DFT results

[HSE06] L12 Ag3In (remark: doubtful: it includes the strain energy of another functional's geometry): formation energy = -0.06 eV/atom